Formula & Case & Method & Remark & Activation energy of the reaction from the adsorbed state, from the local Arrhenius slope at 250 °C [eV] & lg(k/s⁻¹) for the reaction starting from the adsorbed state, 250 °C & log10 of the back-reaction rate constant in s⁻¹ at 250 °C & log10 of the reaction probability at 250 °C \\
\hline
methyl-functionalized amorphous SiO$_{2}$ (model of SiOCH) with 2.8 Si-CH$_{3}$/nm² and 1.4 OH/nm² & reaction OH* + CF3COOH → O2CCF3* + H2O, 10 Pa gas pressure, 1.45 nm² cell & transition-state theory on rev-vdW-DF2//r2SCAN+rVV10 & this method missed its lab check on sticking probabilities; one patch of a glass that a learned potential made; the slab may have a lower form & 1.05 & 2.1 & 5.2 & -9.1 \\